At the r²SCAN with a full core hole level, an O atom (neighbours Ga at 1.85 Å (which has 4 O), Ga at 1.90 Å (4 O), Ga at 1.98 Å (5 O)) in amorphous InGaZnO4 (cooled at 270 K/ps) (defect-free, quenched sample 6, 1 eV broadening, energy scale calibrated to ZnO's measured peak) (remark: such values missed their lab check; a learned potential made the glass) shows an E_onset (O K-edge, σ = 0.25 Mb) of 532.71 eV, an intensity-weighted mean energy of the O K-edge absorption (528–548 eV) of 538.67 eV, a X-ray absorption peak energy E_p (O K edge, 1st of 4 peaks) of 534.6 eV, an E_peak (O K-edge XAS, 2nd of 4 peaks) of 536.5 eV, an O K-edge absorption peak energy (3rd of 4 peaks) of 539.3 eV and an oxygen K-edge absorption peak energy (4th of 4 peaks) of 545.9 eV.
According to LAK with a full core hole on r²SCAN geometries, an O atom (neighbours Ga at 1.89 Å (which has 5 O), Ga at 1.89 Å (5 O), Zn at 1.98 Å (4 O)) in amorphous mixed oxide of indium, gallium and zinc in the atomic proportions 1:2:1 (quenched structure 8, no defects, broadening of 1 eV, energy axis shifted so the ZnO peak matches experiment) (remark: such values missed their lab check; a learned potential made the glass) has an E_onset (O K-edge, σ = 0.25 Mb) of 532.50 eV, an intensity-weighted mean energy of the O K-edge absorption (528–548 eV) of 538.38 eV and a photon energy hν of the single maximum in the O K-edge photoabsorption cross-section of 534.9 eV.